Relaxed structures from a DFT study of these cases:
- a 2-atom Nb cluster on monolayer 1T-HfS2
- a single Nb adatom on monolayer 1T-HfS2
- a 3-atom Nb cluster on monolayer 1T-HfS2
- a 4-atom Nb cluster on monolayer 1T-HfS2
- a 5-atom Nb cluster on monolayer 1T-HfS2
- a 6-atom Nb cluster on monolayer 1T-HfS2

They can include metastable forms and reference structures, such as a clean host or a free molecule. Learned potentials proposed many of the starting structures, and made any amorphous part.

A slab (Hf16NbS32, net moment 1 μB), relaxed in r2SCAN+rVV10:
49
Lattice="14.534 0 0 7.267 12.5868 0 0 0 21.4" pbc="T T F"
S 16.355 11.559 1.926
S 3.631 2.099 2.024
S 7.258 2.071 1.99
S 10.911 2.071 1.994
S 14.536 2.099 2.025
S 5.44 5.239 1.992
S 12.727 5.238 1.995
S 16.351 5.239 2.019
S 9.085 5.257 1.956
S 7.275 8.406 1.969
S 10.897 8.406 1.972
S 14.539 8.401 1.995
S 18.16 8.403 1.991
S 9.083 11.553 2.018
S 12.735 11.557 2.019
S 19.965 11.561 2.018
Hf 9.085 3.142 3.342
Hf 3.656 0.006 3.446
Hf 14.51 0.003 3.445
Hf 5.479 3.128 3.433
Hf 12.687 3.127 3.435
Hf 3.637 6.288 3.446
Hf 7.263 6.279 3.418
Hf 10.905 6.279 3.42
Hf 14.532 6.286 3.448
Hf 5.485 9.447 3.363
Hf 12.683 9.444 3.373
Hf 9.084 9.454 3.436
Hf 16.35 9.47 3.373
Hf 1.816 3.142 3.478
Hf 14.617 12.545 3.497
Hf 18.08 12.545 3.513
S 7.279 4.212 4.849
S 5.465 7.348 4.845
S 9.083 7.341 4.848
S 12.705 7.347 4.85
S 1.817 1.039 4.891
S 5.48 1.04 4.902
S 12.688 1.04 4.907
S 3.65 4.203 4.883
S 10.888 4.212 4.852
S 14.52 4.202 4.885
S 16.351 7.381 4.864
S 7.26 10.475 4.874
S 10.907 10.477 4.875
S 9.076 1.231 4.958
S 14.463 10.402 4.971
S 18.242 10.392 4.964
Nb 16.358 11.586 5.75

A slab (Hf16NbS32), relaxed in PBEsol:
49
Lattice="14.3895 0 0 7.1948 12.4617 0 0 0 21.1873" pbc="T T F"
S 7.184 2.053 1.946
S 10.803 2.053 1.946
S 8.993 5.207 1.918
S 7.201 8.318 1.932
S 10.786 8.318 1.932
S 14.392 8.311 1.945
S 17.985 8.311 1.945
S 16.188 11.443 1.862
S 3.595 2.079 1.986
S 14.393 2.079 1.986
S 5.388 5.187 1.959
S 12.599 5.187 1.959
S 16.188 5.186 1.981
S 8.993 11.438 1.978
S 12.601 11.442 1.962
S 19.776 11.442 1.962
Hf 8.994 3.123 3.313
Hf 5.425 9.351 3.345
Hf 12.562 9.351 3.345
Hf 16.188 9.381 3.331
Hf 3.62 0.002 3.416
Hf 14.367 0.002 3.416
Hf 5.422 3.097 3.407
Hf 12.565 3.097 3.407
Hf 3.599 6.232 3.414
Hf 7.189 6.223 3.393
Hf 10.798 6.223 3.393
Hf 14.388 6.232 3.414
Hf 8.994 9.359 3.403
Hf 14.462 12.418 3.43
Hf 17.914 12.418 3.431
Hf 1.799 3.113 3.45
S 7.213 4.164 4.832
S 10.774 4.165 4.832
S 5.408 7.278 4.833
S 8.994 7.269 4.831
S 12.579 7.278 4.833
S 16.188 7.319 4.841
S 1.799 1.026 4.869
S 5.436 1.022 4.873
S 12.551 1.022 4.873
S 8.993 1.195 4.921
S 3.615 4.162 4.862
S 14.372 4.162 4.862
S 14.32 10.3 4.931
S 18.057 10.3 4.931
S 7.188 10.371 4.857
S 10.799 10.372 4.856
Nb 16.188 11.458 5.702

A slab (Hf16NbS32, net moment 1 μB), relaxed in rev-vdW-DF2:
49
Lattice="14.5171 0 0 7.2586 12.5722 0 0 0 21.3752" pbc="T T F"
S 9.074 5.246 1.949
S 7.266 8.379 1.949
S 16.333 11.524 1.889
S 3.625 2.097 2.01
S 7.253 2.077 1.979
S 10.894 2.076 1.98
S 14.521 2.097 2.01
S 5.434 5.233 1.989
S 12.712 5.233 1.99
S 16.332 5.234 2.009
S 10.882 8.379 1.951
S 14.536 8.387 1.981
S 18.127 8.387 1.98
S 9.073 11.536 1.992
S 12.717 11.539 1.981
S 19.946 11.54 1.981
Hf 5.456 3.129 3.441
Hf 12.69 3.128 3.441
Hf 9.074 3.166 3.352
Hf 7.248 6.28 3.427
Hf 10.899 6.279 3.428
Hf 14.522 6.301 3.441
Hf 18.142 6.302 3.441
Hf 5.464 9.419 3.35
Hf 9.073 9.442 3.43
Hf 12.682 9.417 3.354
Hf 16.332 9.5 3.438
Hf 14.581 12.536 3.434
Hf 18.079 12.534 3.442
Hf 10.904 12.569 3.443
Hf 21.757 12.568 3.442
Hf 1.814 3.143 3.482
S 1.814 1.031 4.9
S 5.481 1.027 4.897
S 12.666 1.027 4.899
S 3.644 4.199 4.898
S 7.274 4.197 4.869
S 10.872 4.197 4.871
S 14.503 4.199 4.898
S 5.457 7.344 4.869
S 9.073 7.333 4.863
S 12.69 7.344 4.871
S 16.332 7.375 4.896
S 7.255 10.46 4.872
S 10.891 10.46 4.872
S 9.07 1.181 4.97
S 14.405 10.414 4.97
S 18.261 10.41 4.968
Nb 16.335 11.525 5.742

A slab (Hf16Nb2S32, net moment 2 μB), relaxed in r2SCAN+rVV10:
50
Lattice="14.534 0 0 7.267 12.5868 0 0 0 21.4" pbc="T T F"
S 7.261 2.129 1.943
S 10.909 2.122 1.941
S 16.338 11.492 1.875
S 20.042 11.552 1.948
S 5.451 5.23 2.023
S 9.081 5.193 2.011
S 12.726 5.223 2.002
S 7.292 8.401 1.957
S 10.891 8.434 1.952
S 14.515 8.362 1.971
S 18.187 8.353 1.969
S 9.085 11.615 2.038
S 12.686 11.587 1.987
S 3.648 2.125 2.094
S 14.517 2.134 2.092
S 16.35 5.22 2.054
Hf 18.166 12.559 3.237
Hf 7.29 0.028 3.317
Hf 10.887 6.325 3.329
Hf 7.295 6.313 3.37
Hf 5.456 9.427 3.401
Hf 9.085 9.448 3.439
Hf 16.35 9.398 3.366
Hf 12.725 9.45 3.408
Hf 3.623 0.021 3.471
Hf 14.54 0.03 3.467
Hf 9.089 3.027 3.519
Hf 5.524 3.139 3.486
Hf 12.599 3.131 3.522
Hf 16.326 3.16 3.515
Hf 3.648 6.272 3.47
Hf 14.496 6.269 3.457
S 9.088 7.39 4.845
S 12.69 7.373 4.847
S 14.544 10.498 4.802
S 18.169 10.487 4.787
S 9.146 0.666 4.874
S 1.801 1.042 4.947
S 3.668 4.199 4.931
S 14.486 4.203 4.945
S 5.47 7.363 4.86
S 16.342 7.363 4.86
S 7.248 10.48 4.863
S 10.916 10.49 4.874
S 5.494 1.033 4.996
S 12.638 0.986 4.974
S 7.298 4.341 4.972
S 10.874 4.413 4.973
Nb 7.581 2.131 5.802
Nb 10.678 2.219 5.799

A slab (Hf16Nb2S32), relaxed in r2SCAN+rVV10:
50
Lattice="14.534 0 0 7.267 12.5868 0 0 0 21.4" pbc="T T F"
S 5.527 5.221 1.871
S 16.277 5.228 1.871
S 18.169 8.358 1.936
S 16.378 11.602 1.932
S 19.96 11.604 1.934
S 3.635 2.083 1.969
S 7.279 8.376 1.962
S 10.9 8.353 2.03
S 14.527 8.382 1.964
S 9.078 11.527 1.965
S 12.725 11.529 1.962
S 7.275 2.181 2.053
S 10.899 2.185 2.09
S 14.532 2.184 2.057
S 9.098 5.25 2.094
S 12.704 5.242 2.091
Hf 3.631 6.138 3.279
Hf 16.369 9.519 3.274
Hf 19.971 9.512 3.269
Hf 0.036 0.048 3.384
Hf 3.634 0.001 3.395
Hf 7.235 0.048 3.383
Hf 5.328 3.232 3.441
Hf 7.198 6.282 3.402
Hf 14.589 6.285 3.385
Hf 9.074 9.438 3.434
Hf 12.724 9.442 3.432
Hf 10.904 0.042 3.455
Hf 1.941 3.237 3.454
Hf 9.059 3.165 3.527
Hf 12.739 3.16 3.526
Hf 10.894 6.319 3.554
S 1.799 0.988 4.848
S 7.213 10.489 4.8
S 10.898 10.484 4.85
S 14.584 10.49 4.803
S 18.163 10.501 4.798
S 5.469 0.984 4.851
S 9.066 1.032 4.893
S 12.736 1.035 4.895
S 9.016 7.361 4.903
S 12.78 7.363 4.893
S 16.396 7.445 4.852
S 5.404 7.459 4.859
S 7.186 4.241 5.013
S 10.901 4.209 4.973
S 14.612 4.259 5.016
S 3.646 3.395 5.36
Nb 4.978 5.311 5.793
Nb 16.846 5.301 5.794

A slab (Hf16Nb2S32, net moment 2 μB), relaxed in r2SCAN+rVV10:
50
Lattice="14.534 0 0 7.267 12.5868 0 0 0 21.4" pbc="T T F"
S 12.733 5.227 1.949
S 10.859 8.401 1.874
S 14.563 8.383 1.945
S 3.658 2.112 1.952
S 7.338 2.062 2.044
S 14.513 2.108 2.01
S 5.475 5.219 1.953
S 9.108 5.191 1.989
S 16.302 5.274 2.014
S 7.228 8.388 1.963
S 18.145 8.408 2.01
S 19.956 11.547 2.048
S 9.057 11.574 1.957
S 12.765 11.576 1.951
S 10.935 2.093 2.094
S 16.368 11.498 2.099
Hf 12.701 9.448 3.24
Hf 3.652 6.27 3.338
Hf 10.939 6.292 3.334
Hf 9.055 9.454 3.35
Hf 3.623 0.011 3.39
Hf 5.462 3.14 3.437
Hf 1.84 3.166 3.359
Hf 7.281 6.295 3.402
Hf 14.526 0.022 3.453
Hf 9.112 3.137 3.481
Hf 12.752 3.21 3.492
Hf 14.429 6.352 3.525
Hf 16.276 9.343 3.536
Hf 19.95 9.422 3.454
Hf 14.568 12.577 3.47
Hf 18.171 12.565 3.516
S 1.846 1.056 4.843
S 3.676 4.173 4.836
S 5.463 7.307 4.846
S 9.087 7.356 4.8
S 7.286 10.477 4.849
S 10.902 10.493 4.773
S 5.434 1.037 4.858
S 9.075 1.041 4.949
S 12.743 1.077 4.931
S 7.274 4.211 4.871
S 12.383 7.595 4.91
S 18.155 10.445 4.942
S 14.687 4.137 4.977
S 10.912 4.252 4.995
S 16.518 7.211 4.987
S 14.443 10.451 4.983
Nb 12.929 5.503 5.813
Nb 14.502 8.114 5.815

A slab (Hf16Nb2S32, net moment 2 μB), relaxed in r2SCAN+rVV10:
50
Lattice="14.534 0 0 7.267 12.5868 0 0 0 21.4" pbc="T T F"
S 10.906 2.124 1.947
S 7.292 8.401 1.95
S 16.337 11.502 1.888
S 20.034 11.556 1.95
S 7.264 2.119 1.953
S 5.45 5.223 2.009
S 9.086 5.181 2.014
S 12.719 5.215 2.01
S 16.343 5.218 2.047
S 10.894 8.428 1.95
S 14.515 8.362 1.968
S 18.183 8.351 1.96
S 9.089 11.61 2.031
S 12.693 11.589 1.994
S 3.644 2.126 2.085
S 14.504 2.133 2.094
Hf 18.163 12.569 3.248
Hf 10.891 6.326 3.328
Hf 7.294 0.046 3.355
Hf 7.3 6.306 3.356
Hf 5.453 9.426 3.39
Hf 16.35 9.412 3.359
Hf 9.083 9.45 3.433
Hf 12.731 9.458 3.405
Hf 3.641 0.023 3.471
Hf 14.549 0.029 3.452
Hf 9.085 3.022 3.536
Hf 5.513 3.147 3.477
Hf 12.587 3.128 3.539
Hf 16.324 3.159 3.512
Hf 3.645 6.278 3.456
Hf 14.5 6.274 3.454
S 5.474 7.361 4.841
S 9.087 7.386 4.833
S 12.691 7.373 4.844
S 14.549 10.486 4.811
S 18.177 10.485 4.78
S 9.151 0.645 4.932
S 1.799 1.042 4.939
S 3.667 4.201 4.924
S 14.489 4.205 4.94
S 16.349 7.364 4.853
S 7.253 10.481 4.851
S 10.915 10.489 4.869
S 5.482 1.036 4.993
S 12.65 0.983 4.981
S 7.286 4.347 4.975
S 10.874 4.416 4.995
Nb 7.572 2.134 5.805
Nb 10.691 2.214 5.811

A slab (Hf16Nb2S32, net moment 3 μB), relaxed in r2SCAN+rVV10:
50
Lattice="14.534 0 0 7.267 12.5868 0 0 0 21.4" pbc="T T F"
S 3.64 2.094 2.008
S 7.267 2.12 1.964
S 10.896 2.095 2.008
S 14.534 2.093 2
S 12.713 5.247 2
S 16.355 5.247 2
S 5.459 5.267 1.999
S 9.075 5.268 2
S 7.267 8.391 2.036
S 10.875 8.388 1.999
S 14.534 8.398 2.007
S 18.192 8.388 1.998
S 9.068 11.518 1.999
S 12.699 11.528 1.964
S 16.369 11.528 1.964
S 20 11.518 1.999
Hf 7.269 0.001 3.319
Hf 12.722 3.149 3.438
Hf 16.347 3.148 3.437
Hf 5.452 3.192 3.4
Hf 9.084 3.191 3.4
Hf 14.533 6.29 3.437
Hf 12.678 9.419 3.398
Hf 16.39 9.419 3.4
Hf 10.862 12.564 3.398
Hf 18.206 12.565 3.4
Hf 14.533 0.006 3.457
Hf 7.266 6.305 3.478
Hf 10.906 6.289 3.457
Hf 18.161 6.29 3.457
Hf 5.46 9.433 3.478
Hf 9.072 9.433 3.478
S 1.823 1.046 4.879
S 12.712 1.046 4.881
S 5.405 1.073 4.886
S 9.13 1.076 4.887
S 3.638 4.191 4.88
S 7.266 4.176 4.881
S 10.896 4.192 4.881
S 14.535 4.196 4.878
S 5.443 7.338 4.914
S 9.089 7.339 4.915
S 12.718 7.35 4.879
S 16.349 7.349 4.88
S 14.532 10.439 4.885
S 7.266 10.495 4.915
S 10.917 10.499 4.879
S 18.15 10.498 4.88
Nb 7.27 0.003 6.218
Nb 14.525 12.585 8.34

A slab (Hf16Nb2S32, net moment 1.5 μB), relaxed in PBEsol:
50
Lattice="14.3895 0 0 7.1948 12.4617 0 0 0 21.1873" pbc="T T F"
S 10.755 8.321 1.838
S 3.629 2.078 1.914
S 8.998 5.132 1.935
S 5.416 5.165 1.911
S 12.602 5.162 1.887
S 7.155 8.306 1.927
S 14.426 8.306 1.884
S 8.972 11.462 1.929
S 12.642 11.453 1.93
S 7.26 2.039 1.999
S 14.366 2.079 1.968
S 16.134 5.223 1.956
S 17.977 8.329 1.957
S 19.762 11.439 2.013
S 10.826 2.073 2.055
S 16.211 11.399 2.053
Hf 12.592 9.337 3.24
Hf 1.828 3.125 3.314
Hf 3.613 6.202 3.302
Hf 10.815 6.222 3.275
Hf 8.973 9.357 3.32
Hf 3.592 0 3.373
Hf 7.219 0.003 3.445
Hf 14.386 0.025 3.433
Hf 5.405 3.111 3.409
Hf 9.012 3.104 3.449
Hf 7.204 6.235 3.374
Hf 14.273 6.291 3.445
Hf 19.761 9.335 3.429
Hf 12.628 3.177 3.464
Hf 16.144 9.273 3.454
Hf 17.997 12.451 3.493
S 5.383 1.03 4.849
S 1.832 1.056 4.827
S 3.63 4.14 4.812
S 5.394 7.23 4.823
S 9.001 7.275 4.774
S 7.22 10.37 4.832
S 10.801 10.374 4.767
S 8.983 1.035 4.932
S 12.62 1.076 4.919
S 14.557 4.12 4.933
S 7.197 4.172 4.853
S 16.316 7.151 4.936
S 12.232 7.488 4.871
S 17.97 10.34 4.912
S 10.793 4.211 4.969
S 14.324 10.336 4.959
Nb 12.782 5.413 5.757
Nb 14.311 8.03 5.762

A slab (Hf16Nb2S32, net moment 1.5 μB), relaxed in rev-vdW-DF2:
50
Lattice="14.5171 0 0 7.2586 12.5722 0 0 0 21.3752" pbc="T T F"
S 3.668 2.097 1.935
S 5.468 5.204 1.932
S 12.713 5.215 1.917
S 7.215 8.38 1.945
S 10.852 8.396 1.859
S 14.546 8.379 1.913
S 9.051 11.564 1.944
S 7.33 2.054 2.033
S 14.492 2.103 1.989
S 9.081 5.175 1.963
S 16.283 5.267 1.988
S 18.127 8.401 1.985
S 19.934 11.54 2.034
S 12.758 11.554 1.957
S 10.922 2.094 2.086
S 16.351 11.495 2.086
Hf 1.852 3.146 3.334
Hf 3.656 6.253 3.324
Hf 10.905 6.282 3.295
Hf 9.046 9.445 3.343
Hf 12.703 9.422 3.266
Hf 3.623 -0.001 3.398
Hf 5.46 3.133 3.446
Hf 7.265 6.29 3.399
Hf 14.511 0.028 3.453
Hf 9.094 3.127 3.487
Hf 12.743 3.214 3.5
Hf 14.407 6.347 3.479
Hf 16.282 9.353 3.501
Hf 19.933 9.418 3.453
Hf 14.544 12.568 3.484
Hf 18.158 12.563 3.521
S 3.665 4.173 4.843
S 9.072 7.344 4.801
S 10.885 10.473 4.794
S 5.428 1.034 4.885
S 1.847 1.062 4.855
S 12.734 1.084 4.949
S 7.263 4.212 4.888
S 5.447 7.297 4.853
S 12.301 7.577 4.938
S 18.13 10.431 4.947
S 7.279 10.466 4.859
S 9.069 1.046 4.971
S 14.694 4.137 4.978
S 10.907 4.269 5.007
S 16.479 7.209 4.979
S 14.444 10.416 5
Nb 12.939 5.486 5.807
Nb 14.435 8.049 5.807

A slab (Hf16Nb2S32, net moment 2.9 μB), relaxed in PBEsol:
50
Lattice="14.3895 0 0 7.1948 12.4617 0 0 0 21.1873" pbc="T T F"
S 7.195 2.096 1.923
S 12.574 11.414 1.924
S 16.205 11.414 1.923
S 3.604 2.072 1.964
S 10.784 2.072 1.966
S 14.389 2.071 1.954
S 5.407 5.217 1.954
S 8.983 5.216 1.955
S 12.586 5.195 1.954
S 16.193 5.195 1.953
S 7.195 8.308 1.992
S 10.766 8.305 1.956
S 14.389 8.316 1.965
S 18.014 8.305 1.954
S 8.978 11.402 1.956
S 19.8 11.402 1.956
Hf 7.194 0 3.285
Hf 14.389 0.006 3.42
Hf 12.594 3.117 3.4
Hf 16.185 3.118 3.399
Hf 5.396 3.161 3.366
Hf 8.993 3.16 3.369
Hf 7.195 6.244 3.445
Hf 10.797 6.228 3.42
Hf 14.39 6.226 3.399
Hf 17.983 6.228 3.419
Hf 5.407 9.34 3.445
Hf 8.982 9.34 3.446
Hf 12.552 9.323 3.369
Hf 16.227 9.323 3.367
Hf 10.752 12.44 3.368
Hf 18.025 12.44 3.369
S 14.39 4.154 4.849
S 1.804 1.038 4.854
S 12.585 1.038 4.855
S 5.349 1.068 4.869
S 9.039 1.065 4.87
S 7.194 4.136 4.854
S 10.788 4.149 4.854
S 3.601 4.15 4.853
S 5.389 7.265 4.889
S 9.001 7.265 4.889
S 12.593 7.274 4.854
S 16.187 7.274 4.853
S 14.391 10.329 4.87
S 7.195 10.394 4.889
S 10.808 10.394 4.855
S 17.971 10.393 4.854
Nb 14.385 12.459 6.165
Nb 14.385 12.458 8.284

A slab (Hf16Nb2S32, net moment 2.9 μB), relaxed in rev-vdW-DF2:
50
Lattice="14.5171 0 0 7.2586 12.5722 0 0 0 21.3752" pbc="T T F"
S 7.259 2.116 1.944
S 12.685 11.514 1.944
S 16.35 11.514 1.944
S 3.634 2.093 1.989
S 10.884 2.093 1.989
S 14.517 2.089 1.984
S 12.697 5.241 1.984
S 16.337 5.242 1.983
S 5.454 5.265 1.982
S 9.064 5.264 1.983
S 7.259 8.382 2.022
S 10.861 8.377 1.984
S 14.517 8.386 1.989
S 18.174 8.377 1.982
S 9.055 11.503 1.983
S 19.979 11.504 1.983
Hf 7.259 0 3.307
Hf 12.706 3.145 3.433
Hf 16.328 3.145 3.433
Hf 5.444 3.189 3.393
Hf 9.073 3.188 3.394
Hf 14.517 6.282 3.433
Hf 12.663 9.406 3.393
Hf 16.372 9.406 3.393
Hf 10.848 12.55 3.393
Hf 18.186 12.55 3.394
Hf 14.517 0.007 3.455
Hf 7.259 6.299 3.479
Hf 10.894 6.282 3.455
Hf 18.141 6.283 3.455
Hf 5.455 9.423 3.479
Hf 9.062 9.423 3.48
S 1.822 1.046 4.89
S 12.695 1.046 4.891
S 5.398 1.075 4.891
S 9.118 1.073 4.892
S 3.635 4.185 4.889
S 7.258 4.169 4.888
S 10.882 4.185 4.891
S 14.517 4.191 4.887
S 5.437 7.33 4.927
S 9.08 7.33 4.927
S 12.705 7.341 4.89
S 16.33 7.341 4.889
S 14.518 10.424 4.891
S 7.258 10.485 4.927
S 10.907 10.488 4.888
S 18.128 10.487 4.888
Nb 7.257 -0.001 6.228
Nb 14.512 12.57 8.356

A slab (Hf16Nb3S32, net moment 1 μB), relaxed in r2SCAN+rVV10:
51
Lattice="14.534 0 0 7.267 12.5868 0 0 0 21.4" pbc="T T F"
S 10.855 2.062 1.864
S 14.557 2.147 1.943
S 9.057 5.248 1.862
S 12.762 5.252 1.919
S 7.28 8.405 1.91
S 19.99 11.522 1.882
S 7.249 2.049 1.991
S 5.398 5.222 1.956
S 10.955 8.438 1.972
S 18.12 8.362 1.97
S 16.314 11.54 2.003
S 9.142 11.564 1.975
S 3.56 2.083 2.107
S 16.276 5.195 2.108
S 14.49 8.327 2.119
S 12.713 11.523 2.098
Hf 10.906 6.291 3.249
Hf 10.907 0.009 3.324
Hf 14.549 0.031 3.294
Hf 9.097 3.143 3.329
Hf 12.623 3.125 3.325
Hf 7.258 6.291 3.328
Hf 19.982 9.445 3.332
Hf 5.435 3.146 3.416
Hf 18.157 6.279 3.449
Hf 9.072 9.44 3.395
Hf 16.346 9.419 3.438
Hf 3.612 0.017 3.52
Hf 12.721 9.428 3.525
Hf 14.518 12.582 3.48
Hf 16.267 3.142 3.594
Hf 14.509 6.211 3.579
S 7.285 4.212 4.796
S 9.073 7.332 4.766
S 5.481 7.36 4.799
S 7.252 10.495 4.785
S 18.199 10.511 4.808
S 12.757 0.756 4.887
S 5.471 1.068 4.921
S 9.144 1.089 4.925
S 3.713 4.206 4.908
S 10.605 4.411 4.881
S 16.399 7.393 4.915
S 10.855 10.452 4.912
S 14.555 10.49 4.928
S 1.779 0.985 4.999
S 12.634 7.271 4.983
S 15.148 4.527 5.507
Nb 12.783 4.79 5.749
Nb 11.263 2.331 5.77
Nb 14.291 2.316 5.795

A slab (Hf16Nb3S32, net moment 2 μB), relaxed in r2SCAN+rVV10:
51
Lattice="14.534 0 0 7.267 12.5868 0 0 0 21.4" pbc="T T F"
S 18.155 8.398 1.907
S 3.625 2.095 2.048
S 7.259 2.1 1.99
S 10.927 2.106 1.979
S 14.559 2.083 2.047
S 5.471 5.225 1.994
S 12.724 5.217 1.978
S 16.344 5.19 1.984
S 9.046 5.267 2.021
S 7.296 8.383 1.991
S 10.896 8.398 1.988
S 14.515 8.385 1.964
S 9.084 11.547 2.046
S 12.701 11.548 2.02
S 16.347 11.557 1.964
S 20.028 11.571 1.984
Hf 3.624 6.274 3.326
Hf 5.463 9.455 3.324
Hf 5.453 3.137 3.403
Hf 9.114 3.164 3.367
Hf 10.901 6.261 3.368
Hf 14.532 6.3 3.419
Hf 9.095 9.443 3.404
Hf 12.724 9.429 3.436
Hf 16.355 9.437 3.372
Hf 14.547 12.585 3.438
Hf 18.162 12.582 3.42
Hf 14.537 0.025 3.491
Hf 12.712 3.149 3.466
Hf 16.328 3.132 3.489
Hf 10.914 12.578 3.496
Hf 7.19 6.341 3.575
S 9.099 1.051 4.848
S 12.724 7.328 4.85
S 16.343 7.345 4.821
S 5.167 7.506 4.838
S 18.161 10.492 4.821
S 1.825 1.044 4.941
S 12.701 1.04 4.899
S 5.472 1.064 4.9
S 7.359 4.096 4.946
S 10.906 4.192 4.87
S 14.533 4.213 4.899
S 9.216 7.312 4.946
S 10.899 10.462 4.901
S 14.553 10.478 4.851
S 3.639 4.202 4.974
S 7.265 10.48 4.974
Nb 5.672 5.478 5.948
Nb 7.177 8.085 5.943
Nb 6.618 6.659 7.934

A slab (Hf16Nb3S32), relaxed in r2SCAN+rVV10:
51
Lattice="14.534 0 0 7.267 12.5868 0 0 0 21.4" pbc="T T F"
S 18.293 8.274 1.722
S 16.329 11.663 1.665
S 14.378 8.245 1.813
S 7.247 2.159 1.875
S 5.47 5.229 1.929
S 12.644 11.499 1.905
S 20.043 11.527 1.944
S 3.577 2.104 2.013
S 16.313 5.203 2.02
S 9.13 5.317 1.952
S 7.27 8.404 1.966
S 10.944 8.357 1.968
S 9.034 11.559 2.001
S 10.957 2.049 2.054
S 14.493 2.056 2.116
S 12.732 5.205 2.066
Hf 16.351 9.438 2.724
Hf 7.214 0 3.182
Hf 9.093 3.199 3.264
Hf 3.648 6.293 3.324
Hf 9.117 9.414 3.322
Hf 5.442 3.16 3.41
Hf 7.244 6.336 3.381
Hf 12.769 9.442 3.41
Hf 19.853 9.479 3.378
Hf 18.125 12.344 3.372
Hf 10.869 12.579 3.422
Hf 16.329 3.122 3.509
Hf 12.685 3.181 3.464
Hf 10.901 6.316 3.484
Hf 14.576 6.326 3.473
Hf 21.744 12.524 3.519
S 14.813 10.495 4.616
S 8.924 1.11 4.723
S 16.455 7.618 4.679
S 5.488 1.016 4.768
S 3.651 4.235 4.847
S 7.279 4.205 4.789
S 5.407 7.338 4.822
S 10.943 10.466 4.825
S 1.805 1.009 4.928
S 10.846 4.176 4.881
S 14.524 4.225 4.927
S 9.076 7.347 4.854
S 12.762 7.39 4.89
S 7.368 10.376 4.874
S 12.551 0.877 5.083
Nb 17.682 10.194 5.327
Nb 19.926 11.143 6.077
Nb 17.739 12.549 6.258
S 18.318 10.784 7.828

A slab (Hf16Nb3S32, net moment 1 μB), relaxed in r2SCAN+rVV10:
51
Lattice="14.534 0 0 7.267 12.5868 0 0 0 21.4" pbc="T T F"
S 7.275 2.121 1.935
S 5.364 5.248 1.923
S 12.748 11.551 1.912
S 3.578 2.111 1.951
S 10.922 2.099 2.014
S 12.731 5.244 2.049
S 16.309 5.237 2.047
S 9.108 5.252 1.968
S 14.545 8.343 1.984
S 18.181 8.377 1.992
S 9.068 11.502 2.004
S 16.385 11.532 1.96
S 20.001 11.542 2.007
S 14.527 2.069 2.053
S 10.9 8.392 2.09
S 7.341 8.477 2.052
Hf 3.602 0.012 3.345
Hf 7.254 0 3.339
Hf 7.187 6.301 3.252
Hf 5.428 3.126 3.376
Hf 9.06 3.134 3.43
Hf 10.902 6.251 3.406
Hf 5.463 9.438 3.408
Hf 12.743 9.439 3.373
Hf 16.351 9.447 3.402
Hf 18.17 12.579 3.44
Hf 12.717 3.107 3.487
Hf 16.327 3.156 3.461
Hf 14.539 6.297 3.505
Hf 18.154 6.301 3.458
Hf 7.29 12.531 3.469
Hf 9.196 9.526 3.664
S 9.059 1.046 4.839
S 5.471 1.078 4.805
S 7.228 4.214 4.787
S 8.954 7.202 4.848
S 5.457 7.306 4.845
S 14.574 10.514 4.835
S 12.707 1.023 4.917
S 3.64 4.174 4.868
S 10.869 4.19 4.889
S 14.523 4.18 4.93
S 16.35 7.365 4.903
S 18.153 10.478 4.86
S 11.282 10.748 4.907
S 1.806 1.035 4.978
S 12.683 7.319 4.982
S 7.101 10.465 5.029
Nb 9.233 11.212 5.927
Nb 11.4 9.002 6.44
Nb 9.158 8.67 6.793

A slab (Hf16Nb3S32, net moment 1 μB), relaxed in r2SCAN+rVV10:
51
Lattice="14.534 0 0 7.267 12.5868 0 0 0 21.4" pbc="T T F"
S 3.633 2.128 1.945
S 9.134 11.517 1.938
S 16.309 11.488 1.935
S 19.966 11.506 1.936
S 7.243 2.125 1.982
S 10.886 2.123 1.965
S 14.566 2.168 2.037
S 5.47 5.257 1.995
S 9.092 5.271 2.021
S 12.741 5.287 2.038
S 14.544 8.348 2.038
S 7.278 8.414 2.021
S 10.922 8.38 2.011
S 18.155 8.396 1.99
S 12.713 11.528 1.981
S 16.352 5.203 2.085
Hf 0.004 0.003 3.242
Hf 12.68 3.187 3.347
Hf 18.093 12.552 3.308
Hf 7.25 0.001 3.358
Hf 3.652 0.073 3.418
Hf 5.391 3.142 3.429
Hf 9.038 3.164 3.43
Hf 3.642 6.28 3.397
Hf 7.265 6.305 3.449
Hf 19.957 9.417 3.412
Hf 9.136 9.466 3.413
Hf 10.9 6.312 3.506
Hf 14.589 6.277 3.506
Hf 12.722 9.445 3.456
Hf 16.332 9.416 3.462
Hf 1.893 3.055 3.584
S 9.076 1.031 4.81
S 12.55 1.084 4.819
S 18.172 10.525 4.849
S 1.845 0.74 4.937
S 5.542 1.001 4.941
S 7.251 4.189 4.889
S 10.889 4.181 4.872
S 5.458 7.372 4.876
S 9.078 7.364 4.892
S 12.721 7.361 4.913
S 16.376 7.362 4.919
S 7.274 10.487 4.903
S 10.911 10.492 4.877
S 14.542 10.511 4.867
S 14.472 4.188 5.007
S 3.717 4.371 4.977
Nb 3.564 2.173 5.876
Nb 14.364 0.169 6.072
Nb 15.578 2.4 6.387
